DFT results

crystal  space group  case  method  remark  structural energy difference relative to the Pbcm form [meV atom⁻¹]
sodium hydrosulfide  R3m  -  PET-OMAD-S+D3(BJ) (machine-learned potential)  -  -6.32
beta-lead(II) oxide  Pbcm  started as Pca21  SevenNet-l3i5 (machine-learned potential)  doubtful: it includes the strain energy of another functional's geometry  -0.010